Task: estimate the r2SCAN+U result for RhMnBa2O6 [Fm-3m, cubic].
Answer: formation energy per atom -2.14 eV atom⁻¹

Task: estimate the r2SCAN+U result for VReCl6 [Pmn21].
Answer: formation energy per atom -1.16 eV atom⁻¹

Task: estimate the vdW-DF3-opt2 result for GaScBi2O6 [R3, rhombohedral].
Answer: formation energy per atom -2.11 eV atom⁻¹

Q: What does r²SCAN give for LaYMn6Si5 [I4mm]?
A: The formation energy per atom is -0.50 eV atom⁻¹.